Q: What does PBEsol give for Ni₃Pt₃CoMn [Pmmm] (m/n superlattice, m = 2, n = 2)?
A: The magnetic moment is 1.0 Bohr magnetons per atom.

Q: What does PBEsol give for LuSbPNF₂ [Pmm2] (m/n superlattice, m = 1, n = 1) (remark: doubtful)?
A: The density of states N(E) averaged over approximately EF ± 0.4 eV is 0.224 states/eV per atom.

Task: estimate the HSE06@PBE result for a 2D sheet of WSSe (bilayer, 180° twist, S on top of Se).
Answer: theoretical electronic band gap 1.6 eV

Q: What does PBEsol give for VTiCN [P4/mmm]?
A: The cell length a is 2.966 Å, the unit-cell edge length c is 4.134 Å, the density ρ is 5.700 g/cm^3, the mean distance to the closest neighbouring atom is 2.067 Å and the mean Ti–neighbor distance (6 nearest neighbors) is 2.087 Å.

Task: estimate the LDA+U result for FeMnS₂O₈ [C2/m] (m/n superlattice, m = 1, n = 1).
Answer: magnetic moment 0.8 Bohr magnetons per atom

Q: What does r²SCAN give for Sr2Ca2As2O [Cmm2] (2 + 2 superlattice)?
A: The volume is 25 Å3/atom.

Task: estimate the PBE result for GaAlP₂ [P4̄m2] (m/n superlattice, m = 1, n = 1).
Answer: volume 21 Å3/atom

Q: What does PBEsol give for rock-salt BaTe?
A: The conduction-band effective mass is 0.34 m_e.

Q: What does PBE+D3(BJ) give for a 2D sheet of TiSSe?
A: The ΔEf is -1.2 eV/atom.

Task: estimate the r²SCAN result for L10 PdAg (m/n superlattice, m = 1, n = 1).
Answer: theoretical electronic band gap 0.0 eV

Q: What does PBEsol give for SnTaSrBaO₆ [P4/mmm] (m/n superlattice, m = 2, n = 2)?
A: The volume is 14 Å3/atom.

Q: What does r²SCAN give for Zn₃Mg₃SSe₅ [Cm] (m/n superlattice, m = 2, n = 2)?
A: The conduction-band effective mass is 0.18 m_e.

Q: What does optB88-vdW give for SrBa₃Sb₂ [Immm]?
A: The ΔEf is -0.9 eV/atom.

Task: estimate the PBE result for Cu₂NiCo [P3m1].
Answer: theoretical electronic band gap 0.0 eV

Q: What does PBEsol give for FeCr [P4/mmm] (m/n superlattice, m = 3, n = 3)?
A: The ΔEf is 0.0 eV/atom.

Q: What does PBEsol give for Sn6SiGe [P-4m2] (3 + 3 superlattice)?
A: The ΔEf is 0.1 eV/atom.